DFT results

r²SCAN predicts that SrPdPtP (Imm2) has an interband contribution to ε$_2$ at 3 eV of 11 and an interband contribution to ε$_2$ at 5 eV of 4.2. r²SCAN predicts that PrMgSi$_2$ (I4$_1$/amd) has an interband contribution to ε$_2$ at 3 eV of 19 and an interband contribution to ε$_2$ at 5 eV of 8.0. r²SCAN gives ZrAgAu (P-6m2) an interband contribution to ε$_2$ at 3 eV of 9.0 and an interband contribution to ε$_2$ at 5 eV of 9.1. r²SCAN gives Ba$_2$Au$_4$GeSi$_3$ (P-4m2) an interband contribution to ε$_2$ at 0.5 eV of 63, an interband contribution to ε$_2$ at 0.75 eV of 32, an interband contribution to ε$_2$ at 1 eV of 21, an interband contribution to ε$_2$ at 1.25 eV of 18, an interband contribution to ε$_2$ at 1.5 eV of 18 and an interband contribution to ε$_2$ at 2 eV of 13. r²SCAN gives YZrNi$_4$Ga$_2$ (P-6m2) an interband contribution to ε$_2$ at 3 eV of 11 and an interband contribution to ε$_2$ at 5 eV of 8.9. r²SCAN gives HfGe (Cmcm) an interband contribution to ε$_2$ at 0.5 eV of 58, an interband contribution to ε$_2$ at 0.75 eV of 41, an interband contribution to ε$_2$ at 1 eV of 35, an interband contribution to ε$_2$ at 1.25 eV of 29, an interband contribution to ε$_2$ at 1.5 eV of 24 and an interband contribution to ε$_2$ at 2 eV of 20. r²SCAN gives Hf5Sn3S (P63/mcm) an interband contribution to ε$_2$ at 0.5 eV of 53, an interband contribution to ε$_2$ at 0.75 eV of 47, an interband contribution to ε$_2$ at 1 eV of 30, an interband contribution to ε$_2$ at 1.25 eV of 21, an interband contribution to ε$_2$ at 1.5 eV of 20 and an interband contribution to ε$_2$ at 2 eV of 21. r²SCAN gives ScPd$_2$AgAl$_2$ (P-3m1) an interband contribution to ε$_2$ at 3 eV of 8.7 and an interband contribution to ε$_2$ at 5 eV of 5.8. r²SCAN gives Pt5TlSi (P4/mmm) an interband contribution to ε$_2$ at 3 eV of 13 and an interband contribution to ε$_2$ at 5 eV of 7.7. r²SCAN predicts that YPt$_3$Ga$_3$ (R-3) has an interband contribution to ε$_2$ at 3 eV of 16 and an interband contribution to ε$_2$ at 5 eV of 9.2. r²SCAN predicts that Ca$_4$MgGa$_2$ (R-3m) has an interband contribution to ε$_2$ at 0.5 eV of 44, an interband contribution to ε$_2$ at 0.75 eV of 34, an interband contribution to ε$_2$ at 1 eV of 32, an interband contribution to ε$_2$ at 1.25 eV of 16, an interband contribution to ε$_2$ at 1.5 eV of 15 and an interband contribution to ε$_2$ at 2 eV of 12. r²SCAN predicts that La8Ga2Bi (C2/m) has an interband contribution to ε$_2$ at 0.5 eV of 79, an interband contribution to ε$_2$ at 0.75 eV of 58, an interband contribution to ε$_2$ at 1 eV of 45, an interband contribution to ε$_2$ at 1.25 eV of 39, an interband contribution to ε$_2$ at 1.5 eV of 34 and an interband contribution to ε$_2$ at 2 eV of 23.